According to LDA, wurtzite AlN with B on 12.5% of the cation sites and Gd on 12.5% of the cation sites (stress-free, one quasi-random Al36B6Gd6N48 cell) has a static dielectric tensor component ε11 = ε22 at constant strain (3 ∥ c) of 10.49 and a clamped static relative permittivity along the c axis of 11.98.
According to r2SCAN+rVV10, P6_3mc GaN ((0001) growth plane, +1% biaxial strain) (remark: not checked against measurements) has a static dielectric tensor component ε11 = ε22 at constant strain (3 ∥ c) of 9.85 and a clamped static relative permittivity along the c axis of 10.66.
At the r2SCAN level, wurtzite Ga0.75Sc0.25N with 12.5% In on the cation sublattice (σ = 0, single SQS configuration, Ga30Sc12In6N48) (remark: not checked against measurements) shows a static dielectric tensor component ε11 = ε22 at constant strain (3 ∥ c) of 10.71 and a clamped static relative permittivity along the c axis of 12.87.
According to r2SCAN+rVV10, wurtzite GaN:O with 6.25% anion-site substitution and 2.08% of cation sites vacant for charge compensation (Ga47N45O3 supercell, zero stress) (remark: not checked against measurements) has a static dielectric tensor component ε11 = ε22 at constant strain (3 ∥ c) of 9.34 and a clamped static relative permittivity along the c axis of 10.49.
At the LDA level, wurtzite AlN with 33.3% Y on the cation sublattice (film orientation (0001), -1% biaxial strain, Al32Y16N48 simulation cell, one quasi-random structure) (remark: not checked against measurements) shows a static dielectric tensor component ε11 = ε22 at constant strain (3 ∥ c) of 10.67 and a clamped static relative permittivity along the c axis of 13.57.
According to r2SCAN+rVV10, wurtzite-type AlN with magnesium substituted on 16.7% and hafnium on 16.7% of the cation sites (σ = 0, single SQS configuration, Al32Mg8Hf8N48) has a static dielectric tensor component ε11 = ε22 at constant strain (3 ∥ c) of 8.90 and a clamped static relative permittivity along the c axis of 11.94.
According to HSE06, wurtzite-type AlN with beryllium substituted on 12.5% and zirconium on 12.5% of the cation sites (σ = 0, single SQS configuration, Al36Be6Zr6N48) (remark: linear only in small fields) has a static dielectric tensor component ε11 = ε22 at constant strain (3 ∥ c) of 9.67 and a clamped static relative permittivity along the c axis of 15.93.
According to LDA, columnar-ordered Mg-substituted wurtzite ZnO (Mg on 50% of cation sites, filled columns parallel to the c axis) (Zn24Mg24O48 supercell, zero stress) (remark: not checked against measurements) has a static dielectric tensor component ε11 = ε22 at constant strain (3 ∥ c) of 6.92 and a clamped static relative permittivity along the c axis of 7.88.